compound; space group; functional; spectral width of the indefinite-permittivity range [eV]; mean imaginary part of the interband dielectric function from 800 to 2500 nm
GaCoFe4; P4/mmm, No. 123; r2SCAN; 0.00; 34
CuNi4; I4/m, No. 87; r2SCAN; 0.00; 53
Al4AgPtSr2; Amm2, No. 38; r2SCAN; 0.00; 30
Mg6ZnGa; I4/mmm; r2SCAN; 0.00; 57
Al4Pd2Sc5; Pbam, No. 55; r2SCAN; 0.00; 35
VNi6Zn5; Cmmm; r2SCAN; 0.00; 39
MoSi2-type Zr2Pd; I4/mmm; r2SCAN; 0.00; 35
AgCu7; Cmmm, No. 65; r2SCAN; 0.00; 1.4
Sn2InAu2; P21/m, No. 11; r2SCAN; 0.00; 76
Sr2Au4ZnSi3; P-4m2; r2SCAN; 0.00; 24
Al5Ni2La4; P2/m, No. 10; r2SCAN; 0.00; 45
Sn2Ga6Mg; C2/m, No. 12; r2SCAN; 0.00; 104
Pd3ZrSc2; Cmmm, No. 65; r2SCAN; 0.00; 19
In2AgMg4Ba; R-3m, No. 166; r2SCAN; 0.00; 36
Au2V5Ti; P-4m2, No. 115; r2SCAN; 0.00; 53
Cu3BaSi; P4/nmm, No. 129; r2SCAN; 0.00; 16
Ga4Pt5Ca2; Fmmm, No. 69; r2SCAN; 0.00; 37
PdNb5; Cmmm, No. 65; r2SCAN; 0.00; 72
Zn3IrNi2; P-3m1, No. 164; r2SCAN; 0.00; 36
KLiSn; I4/mmm; r2SCAN; 1.15; 0.59
Au3IrMg4; P4/mmm, No. 123; r2SCAN; 0.00; 48
LaMgIn2; P4/mmm; r2SCAN; 0.00; 35
Pd6Sr2As5; I4/mmm, No. 139; r2SCAN; 0.00; 23
Sn7Ru2Ba3; Cmmm, No. 65; r2SCAN; 0.00; 40
Ni2SrAs2; P4/nmm, No. 129; r2SCAN; 0.00; 30
AuTi4N3; P63/mmc; r2SCAN; 0.00; 57
Ca3AuGa2; Cmmm; r2SCAN; 0.00; 26
ordered PdIn0.5Ga0.5; P4/mmm, No. 123; r2SCAN; 0.00; 10
Ca3PtAg2; Cmmm; r2SCAN; 0.00; 15
Zn6AuNi; C2/m, No. 12; r2SCAN; 0.00; 35
GaPdY; Pnma, No. 62; r2SCAN; 0.00; 41
Ni6Sb2P; P-62m; r2SCAN; 0.00; 31